DFT results

Task: estimate the r²SCAN result for monoclinic Y4PNSe2 in No. 10.
Answer: average interband ε₂ between 800 and 2500 nm 11

Task: estimate the r²SCAN result for Zr4O in R-3.
Answer: average interband ε₂ between 800 and 2500 nm 39

Task: estimate the r²SCAN result for monoclinic Os4Al13 in No. 12.
Answer: average interband ε₂ between 800 and 2500 nm 12

Task: estimate the r²SCAN result for tetragonal BaPdZn2Ga in No. 123.
Answer: average interband ε₂ between 800 and 2500 nm 14

Task: estimate the r²SCAN result for tetragonal MgIrSn in No. 129.
Answer: average interband ε₂ between 800 and 2500 nm 10

Q: What does r²SCAN give for Y2Sc4Ge3O2 in I4/mmm?
A: The average interband ε₂ between 800 and 2500 nm is 15.

Q: What does r²SCAN give for rhombohedral Sc2Rh3In2 in No. 166?
A: The average interband ε₂ between 800 and 2500 nm is 29.

Task: estimate the r²SCAN result for tetragonal TiNbCo2 in No. 123.
Answer: average interband ε₂ between 800 and 2500 nm 27

Q: What does r²SCAN give for VMoIr2 in P4/mmm?
A: The average interband ε₂ between 800 and 2500 nm is 29.

Q: What does r²SCAN give for tetragonal Nb5AlSb2 in No. 140?
A: The average interband ε₂ between 800 and 2500 nm is 44.

Q: What does r²SCAN give for tetragonal SrMg2Pt4Ge4 in No. 121?
A: The average interband ε₂ between 800 and 2500 nm is 13.

Task: estimate the r²SCAN result for tetragonal Pt12AlSn3 in No. 123.
Answer: average interband ε₂ between 800 and 2500 nm 23